r²SCAN run on Rh5NiIn6 in No. 10, Ni_In^× defect (next to 6 In, 2 Ni and 6 Rh), 24-atom host supercell finished: mean outward relaxation of the nearest neighbours around the defect = -0.048 Å, largest host-atom relaxation distance = 0.086 Å
GGA-PBEsol run on Y3Cu4Si4 in No. 12, Zn_Cu defect, 1/12 substitution finished: substitutional energy = 0.1 eV
PBEsol+DMFT run on NbSn3S8 in No. 156 finished: largest screened d-shell local moment in the paramagnetic phase = 0.278 μ_B, largest instantaneous d-electron local moment = 1.693 μ_B
WC run on CaMgNiGe2 in No. 119 finished: density of states within about 0.4 eV of the Fermi energy = 0.499 states/eV per atom
PET-OMat-S (machine-learned potential) run on Na2LaYTe2S2 in No. 10 (remark: doubtful: the cell and its end members may not have kept one structure) finished: mixing energy relative to Na2LaYS4 and Na2LaYTe4 in the P2/m structure = 69.13 meV/atom
GW (G0W0 from r²SCAN) run on Cs5Nb2S4Cl9 in No. 71 finished: computed largest eigenvalue gap in the neighborhood of the Fermi level = 3.719 eV, computed electronic gap between occupied and empty levels = 3.719 eV
SOGGA run on CdIrAl2 in No. 63 finished: density of states within about 0.4 eV of the Fermi energy = 0.328 states/eV per atom
r²SCAN+rVV10 run on SrGa2Al6 in No. 123, Si_Al defect (site 2 of 3), 1/24 substitution (remark: doubtful) finished: substitutional energy = 0.7 eV